Relaxed structures from a DFT study of Si2Cl6 adsorbed on Si-terminated CoSi2(111) precovered with 16.1 Si per nm²

They can include metastable forms and reference structures, such as a clean host or a free molecule. Learned potentials proposed many of the starting structures, and made any amorphous part.

A slab (Cl6Co36Si92), relaxed in rev-vdW-DF2 with the first 54 atoms held:
134
Lattice="11.3475 0 0 -5.6737 9.8272 0 0 0 32.5" pbc="T T F"
Si 0 2.184 6
Si 3.783 2.184 6
Si 7.565 2.184 6
Si -1.891 5.46 6
Si 1.891 5.46 6
Si 5.674 5.46 6
Si -3.782 8.735 6
Si 0 8.735 6
Si 3.783 8.735 6
Co 1.891 1.092 6.772
Co 5.674 1.092 6.772
Co 9.456 1.092 6.772
Co 0 4.368 6.772
Co 3.783 4.368 6.772
Co 7.565 4.368 6.772
Co -1.891 7.643 6.772
Co 1.891 7.643 6.772
Co 5.674 7.643 6.772
Si 0 0 7.544
Si 3.783 0 7.544
Si 7.565 0 7.544
Si -1.891 3.276 7.544
Si 1.891 3.276 7.544
Si 5.674 3.276 7.544
Si -3.783 6.552 7.544
Si 0 6.552 7.544
Si 3.783 6.552 7.544
Si 1.891 1.092 9.088
Si 5.674 1.092 9.088
Si 9.456 1.092 9.088
Si 0 4.368 9.088
Si 3.783 4.368 9.088
Si 7.565 4.368 9.088
Si -1.891 7.643 9.088
Si 1.891 7.643 9.088
Si 5.674 7.643 9.088
Co 0 0 9.861
Co 3.783 0 9.861
Co 7.565 0 9.861
Co -1.891 3.276 9.861
Co 1.891 3.276 9.861
Co 5.674 3.276 9.861
Co -3.783 6.552 9.861
Co 0 6.552 9.861
Co 3.783 6.552 9.861
Si 0 2.184 10.633
Si 3.783 2.184 10.633
Si 7.565 2.184 10.633
Si -1.891 5.46 10.633
Si 1.891 5.46 10.633
Si 5.674 5.46 10.633
Si -3.782 8.735 10.633
Si 0 8.735 10.633
Si 3.783 8.735 10.633
Si -1.856 3.255 12.183
Si 1.926 3.256 12.183
Si 5.708 3.255 12.183
Si -3.748 6.531 12.184
Si 0.035 6.531 12.183
Si 3.817 6.531 12.183
Si -5.639 9.809 12.183
Si -1.856 9.809 12.183
Si 1.926 9.807 12.184
Co 7.594 2.167 12.947
Co -1.861 5.441 12.947
Co 5.702 5.441 12.947
Co -3.753 8.72 12.946
Co 0.029 8.719 12.946
Co 3.812 8.719 12.946
Co 0.029 2.168 12.95
Co 3.811 2.168 12.95
Co 1.92 5.442 12.951
Si 1.914 1.08 13.712
Si 5.696 1.079 13.71
Si 9.479 1.079 13.71
Si 0.023 4.355 13.713
Si 3.804 4.355 13.713
Si 7.587 4.354 13.709
Si -1.869 7.63 13.705
Si 1.914 7.631 13.708
Si 5.696 7.63 13.705
Si 7.594 2.167 15.25
Si -1.861 5.44 15.249
Si 5.702 5.44 15.249
Si -3.753 8.721 15.248
Si 0.028 8.719 15.248
Si 3.813 8.719 15.248
Si 0.029 2.168 15.253
Si 3.812 2.168 15.253
Si 1.92 5.443 15.253
Co 7.592 4.351 16.049
Co -1.866 7.626 16.042
Co 1.918 7.632 16.047
Co 5.703 7.626 16.043
Co 1.918 1.078 16.055
Co 5.702 1.077 16.052
Co 9.482 1.077 16.052
Co 0.027 4.352 16.057
Co 3.809 4.352 16.057
Si -1.868 3.262 16.781
Si 1.915 3.263 16.783
Si 5.698 3.262 16.781
Si -3.759 6.536 16.771
Si 0.024 6.54 16.771
Si 3.806 6.54 16.771
Si -5.65 9.811 16.773
Si -1.867 9.811 16.773
Si 1.915 9.815 16.778
Si 1.92 1.076 18.381
Si 5.705 1.074 18.377
Si 9.483 1.075 18.377
Si 0.028 4.352 18.382
Si 3.812 4.351 18.382
Si 7.594 4.352 18.373
Si -1.87 7.62 18.364
Si 1.92 7.636 18.37
Si 5.71 7.62 18.364
Si -1.867 3.259 19.413
Si 1.92 3.26 19.416
Si 5.706 3.259 19.412
Si -3.754 6.532 19.419
Si 0.027 6.545 19.394
Si 3.811 6.545 19.394
Si -5.646 9.8 19.393
Si -1.862 9.799 19.393
Si 1.92 9.813 19.422
Cl 0.036 1.567 22.636
Cl 3.814 1.564 22.633
Cl 0.04 4.91 22.618
Cl 3.819 4.907 22.619
Si 0.743 3.243 23.585
Si 3.112 3.24 23.584
Cl 3.798 3.246 25.513
Cl 0.059 3.255 25.515

A slab (Cl6Co36Si92), relaxed in rev-vdW-DF2 with the first 54 atoms held:
134
Lattice="11.3475 0 0 -5.6737 9.8272 0 0 0 32.5" pbc="T T F"
Si 0 2.184 6
Si 3.783 2.184 6
Si 7.565 2.184 6
Si -1.891 5.46 6
Si 1.891 5.46 6
Si 5.674 5.46 6
Si -3.782 8.735 6
Si 0 8.735 6
Si 3.783 8.735 6
Co 1.891 1.092 6.772
Co 5.674 1.092 6.772
Co 9.456 1.092 6.772
Co 0 4.368 6.772
Co 3.783 4.368 6.772
Co 7.565 4.368 6.772
Co -1.891 7.643 6.772
Co 1.891 7.643 6.772
Co 5.674 7.643 6.772
Si 0 0 7.544
Si 3.783 0 7.544
Si 7.565 0 7.544
Si -1.891 3.276 7.544
Si 1.891 3.276 7.544
Si 5.674 3.276 7.544
Si -3.783 6.552 7.544
Si 0 6.552 7.544
Si 3.783 6.552 7.544
Si 1.891 1.092 9.088
Si 5.674 1.092 9.088
Si 9.456 1.092 9.088
Si 0 4.368 9.088
Si 3.783 4.368 9.088
Si 7.565 4.368 9.088
Si -1.891 7.643 9.088
Si 1.891 7.643 9.088
Si 5.674 7.643 9.088
Co 0 0 9.861
Co 3.783 0 9.861
Co 7.565 0 9.861
Co -1.891 3.276 9.861
Co 1.891 3.276 9.861
Co 5.674 3.276 9.861
Co -3.783 6.552 9.861
Co 0 6.552 9.861
Co 3.783 6.552 9.861
Si 0 2.184 10.633
Si 3.783 2.184 10.633
Si 7.565 2.184 10.633
Si -1.891 5.46 10.633
Si 1.891 5.46 10.633
Si 5.674 5.46 10.633
Si -3.782 8.735 10.633
Si 0 8.735 10.633
Si 3.783 8.735 10.633
Si -1.856 3.257 12.183
Si 1.926 3.257 12.183
Si 5.709 3.256 12.184
Si -3.747 6.53 12.183
Si 0.035 6.532 12.183
Si 3.817 6.53 12.183
Si -5.639 9.807 12.184
Si -1.856 9.807 12.183
Si 1.925 9.806 12.183
Co 0.029 2.169 12.946
Co 3.812 2.168 12.946
Co 7.594 2.168 12.946
Co 5.703 5.442 12.947
Co -3.753 8.717 12.947
Co 3.81 8.717 12.947
Co -1.862 5.443 12.95
Co 1.92 5.444 12.95
Co 0.029 8.718 12.951
Si 1.913 1.079 13.705
Si 5.696 1.079 13.708
Si 9.479 1.079 13.705
Si 0.022 4.356 13.712
Si 3.805 4.355 13.71
Si 7.587 4.355 13.71
Si -1.869 7.63 13.713
Si 1.913 7.63 13.713
Si 5.696 7.63 13.709
Si 0.029 2.17 15.248
Si 3.81 2.168 15.248
Si 7.595 2.168 15.248
Si 5.703 5.443 15.25
Si -3.753 8.716 15.249
Si 3.81 8.716 15.249
Si -1.863 5.444 15.253
Si 1.92 5.444 15.253
Si 0.029 8.719 15.253
Co 1.915 1.074 16.042
Co 5.7 1.081 16.047
Co 9.485 1.074 16.043
Co 5.7 7.627 16.049
Co 0.027 4.354 16.055
Co 3.81 4.353 16.052
Co 7.591 4.352 16.052
Co -1.864 7.628 16.057
Co 1.917 7.628 16.057
Si -1.868 3.26 16.773
Si 1.915 3.26 16.772
Si 5.697 3.264 16.778
Si -3.76 6.538 16.78
Si 0.023 6.539 16.783
Si 3.806 6.538 16.781
Si -5.65 9.812 16.771
Si -1.868 9.816 16.771
Si 1.915 9.816 16.772
Si 1.912 1.068 18.364
Si 5.702 1.085 18.369
Si 9.491 1.069 18.365
Si 0.028 4.352 18.381
Si 3.814 4.351 18.377
Si 7.591 4.351 18.377
Si -1.864 7.628 18.382
Si 1.92 7.627 18.383
Si 5.701 7.628 18.373
Si -1.864 3.249 19.394
Si 1.92 3.248 19.392
Si 5.702 3.261 19.422
Si -3.76 6.535 19.412
Si 0.026 6.537 19.416
Si 3.814 6.535 19.414
Si -5.646 9.808 19.419
Si -1.864 9.822 19.393
Si 1.919 9.821 19.395
Cl 1.866 4.841 22.625
Cl -1.895 8.19 22.607
Cl 1.883 8.184 22.631
Cl -1.913 4.847 22.65
Si -1.199 6.527 23.587
Si 1.169 6.514 23.586
Cl 1.855 6.506 25.516
Cl -1.884 6.558 25.516

A slab (Cl6Co36Si92), relaxed in rev-vdW-DF2 with the first 54 atoms held:
134
Lattice="11.3475 0 0 -5.6737 9.8272 0 0 0 32.5" pbc="T T F"
Si 0 2.184 6
Si 3.783 2.184 6
Si 7.565 2.184 6
Si -1.891 5.46 6
Si 1.891 5.46 6
Si 5.674 5.46 6
Si -3.782 8.735 6
Si 0 8.735 6
Si 3.783 8.735 6
Co 1.891 1.092 6.772
Co 5.674 1.092 6.772
Co 9.456 1.092 6.772
Co 0 4.368 6.772
Co 3.783 4.368 6.772
Co 7.565 4.368 6.772
Co -1.891 7.643 6.772
Co 1.891 7.643 6.772
Co 5.674 7.643 6.772
Si 0 0 7.544
Si 3.783 0 7.544
Si 7.565 0 7.544
Si -1.891 3.276 7.544
Si 1.891 3.276 7.544
Si 5.674 3.276 7.544
Si -3.783 6.552 7.544
Si 0 6.552 7.544
Si 3.783 6.552 7.544
Si 1.891 1.092 9.088
Si 5.674 1.092 9.088
Si 9.456 1.092 9.088
Si 0 4.368 9.088
Si 3.783 4.368 9.088
Si 7.565 4.368 9.088
Si -1.891 7.643 9.088
Si 1.891 7.643 9.088
Si 5.674 7.643 9.088
Co 0 0 9.861
Co 3.783 0 9.861
Co 7.565 0 9.861
Co -1.891 3.276 9.861
Co 1.891 3.276 9.861
Co 5.674 3.276 9.861
Co -3.783 6.552 9.861
Co 0 6.552 9.861
Co 3.783 6.552 9.861
Si 0 2.184 10.633
Si 3.783 2.184 10.633
Si 7.565 2.184 10.633
Si -1.891 5.46 10.633
Si 1.891 5.46 10.633
Si 5.674 5.46 10.633
Si -3.782 8.735 10.633
Si 0 8.735 10.633
Si 3.783 8.735 10.633
Si -1.855 3.255 12.183
Si 1.926 3.255 12.183
Si 5.708 3.255 12.184
Si -3.747 6.532 12.184
Si 0.035 6.531 12.184
Si 3.817 6.532 12.184
Si -5.639 9.807 12.183
Si -1.857 9.807 12.183
Si 1.926 9.807 12.184
Co 3.812 2.167 12.949
Co 7.594 2.167 12.946
Co -1.862 5.443 12.946
Co 1.921 5.443 12.948
Co 5.703 5.443 12.945
Co -3.753 8.718 12.949
Co 0.029 8.718 12.948
Co 3.811 8.718 12.948
Co 0.029 2.167 12.951
Si 1.914 1.079 13.709
Si 5.697 1.079 13.71
Si 9.479 1.079 13.709
Si 0.023 4.355 13.709
Si 3.805 4.355 13.709
Si 7.587 4.355 13.707
Si -1.868 7.63 13.71
Si 1.914 7.63 13.712
Si 5.696 7.63 13.709
Si 7.594 2.169 15.248
Si -1.863 5.442 15.248
Si 5.702 5.443 15.246
Si 0.029 8.719 15.25
Si 0.03 2.167 15.254
Si 3.813 2.168 15.252
Si 1.921 5.443 15.251
Si -3.753 8.717 15.252
Si 3.812 8.718 15.251
Co 1.922 1.074 16.049
Co 9.48 1.077 16.049
Co 0.026 4.355 16.049
Co 7.589 4.354 16.047
Co 5.704 1.077 16.051
Co 3.812 4.354 16.051
Co -1.863 7.625 16.051
Co 1.918 7.628 16.054
Co 5.7 7.625 16.05
Si -1.869 3.263 16.774
Si 1.915 3.263 16.771
Si 5.698 3.262 16.776
Si -3.759 6.538 16.776
Si 0.025 6.538 16.779
Si 3.805 6.538 16.779
Si -5.65 9.813 16.771
Si -1.864 9.811 16.774
Si 1.915 9.813 16.779
Si 1.926 1.072 18.374
Si 5.709 1.078 18.375
Si 9.479 1.077 18.373
Si 0.024 4.356 18.373
Si 3.818 4.354 18.376
Si 7.589 4.354 18.371
Si -1.862 7.62 18.375
Si 1.921 7.626 18.379
Si 5.703 7.619 18.375
Si -1.87 3.264 19.398
Si 1.919 3.263 19.381
Si 5.705 3.261 19.418
Si -3.753 6.532 19.418
Si 0.029 6.537 19.42
Si 3.811 6.535 19.422
Si -5.648 9.81 19.381
Si -1.854 9.806 19.397
Si 1.919 9.81 19.42
Cl 9.837 1.147 22.647
Cl 3.449 2.146 22.644
Cl 0.161 4.045 22.644
Cl -3.899 9.078 22.645
Si 1.996 1.055 23.596
Si -0.058 2.241 23.596
Cl 2.583 0.716 25.527
Cl -0.644 2.581 25.527

A slab (Cl6Co36Si92), relaxed in rev-vdW-DF2 with the first 54 atoms held:
134
Lattice="11.3475 0 0 -5.6737 9.8272 0 0 0 32.5" pbc="T T F"
Si 0 2.184 6
Si 3.783 2.184 6
Si 7.565 2.184 6
Si -1.891 5.46 6
Si 1.891 5.46 6
Si 5.674 5.46 6
Si -3.782 8.735 6
Si 0 8.735 6
Si 3.783 8.735 6
Co 1.891 1.092 6.772
Co 5.674 1.092 6.772
Co 9.456 1.092 6.772
Co 0 4.368 6.772
Co 3.783 4.368 6.772
Co 7.565 4.368 6.772
Co -1.891 7.643 6.772
Co 1.891 7.643 6.772
Co 5.674 7.643 6.772
Si 0 0 7.544
Si 3.783 0 7.544
Si 7.565 0 7.544
Si -1.891 3.276 7.544
Si 1.891 3.276 7.544
Si 5.674 3.276 7.544
Si -3.783 6.552 7.544
Si 0 6.552 7.544
Si 3.783 6.552 7.544
Si 1.891 1.092 9.088
Si 5.674 1.092 9.088
Si 9.456 1.092 9.088
Si 0 4.368 9.088
Si 3.783 4.368 9.088
Si 7.565 4.368 9.088
Si -1.891 7.643 9.088
Si 1.891 7.643 9.088
Si 5.674 7.643 9.088
Co 0 0 9.861
Co 3.783 0 9.861
Co 7.565 0 9.861
Co -1.891 3.276 9.861
Co 1.891 3.276 9.861
Co 5.674 3.276 9.861
Co -3.783 6.552 9.861
Co 0 6.552 9.861
Co 3.783 6.552 9.861
Si 0 2.184 10.633
Si 3.783 2.184 10.633
Si 7.565 2.184 10.633
Si -1.891 5.46 10.633
Si 1.891 5.46 10.633
Si 5.674 5.46 10.633
Si -3.782 8.735 10.633
Si 0 8.735 10.633
Si 3.783 8.735 10.633
Si -1.856 3.254 12.184
Si 1.924 3.254 12.183
Si 5.709 3.254 12.184
Si -3.748 6.531 12.183
Si 0.034 6.53 12.184
Si 3.817 6.531 12.183
Si -5.639 9.806 12.183
Si -1.858 9.805 12.183
Si 1.927 9.805 12.183
Co 3.81 2.165 12.946
Co 7.596 2.165 12.947
Co -1.862 5.442 12.947
Co 1.919 5.441 12.947
Co 5.703 5.442 12.947
Co 0.028 8.717 12.946
Co 0.028 2.166 12.95
Co -3.754 8.717 12.95
Co 3.812 8.718 12.95
Si 1.913 1.077 13.712
Si 5.696 1.078 13.706
Si 9.479 1.077 13.714
Si 0.022 4.353 13.711
Si 3.805 4.353 13.705
Si 7.588 4.353 13.708
Si -1.869 7.629 13.71
Si 1.913 7.629 13.708
Si 5.696 7.629 13.711
Si 3.809 2.164 15.248
Si 7.597 2.164 15.249
Si -1.863 5.441 15.25
Si 1.919 5.439 15.249
Si 5.704 5.442 15.249
Si 0.027 8.718 15.248
Si 0.028 2.165 15.253
Si -3.755 8.716 15.253
Si 3.811 8.716 15.253
Co 5.701 1.077 16.043
Co 3.811 4.348 16.043
Co 7.593 4.348 16.048
Co 1.913 7.625 16.047
Co 1.916 1.074 16.055
Co 9.484 1.073 16.058
Co 0.025 4.351 16.052
Co -1.864 7.625 16.052
Co 5.7 7.625 16.054
Si -1.868 3.26 16.782
Si 1.915 3.262 16.773
Si 5.698 3.261 16.771
Si -3.758 6.534 16.778
Si 0.022 6.535 16.778
Si 3.803 6.534 16.77
Si -5.65 9.809 16.782
Si -1.866 9.813 16.774
Si 1.912 9.811 16.772
Si 1.918 1.073 18.381
Si 5.704 1.082 18.365
Si 9.485 1.072 18.384
Si 3.819 4.346 18.365
Si 7.594 4.344 18.372
Si 0.026 4.351 18.378
Si -1.861 7.624 18.377
Si 1.91 7.622 18.369
Si 5.702 7.62 18.379
Si -1.865 3.259 19.418
Si 1.926 3.264 19.394
Si 5.703 3.258 19.419
Si -3.752 6.527 19.405
Si 0.025 6.533 19.422
Si 3.8 6.529 19.391
Si -5.645 9.803 19.414
Si -1.855 9.815 19.396
Si 1.909 9.805 19.397
Cl 9.12 0.593 22.64
Cl 0.694 2.22 22.631
Cl 5.297 7.127 22.607
Cl -3.13 8.753 22.645
Si -0.42 0.788 23.591
Si 6.407 8.547 23.586
Cl -0.746 1.383 25.523
Cl 6.723 7.931 25.513
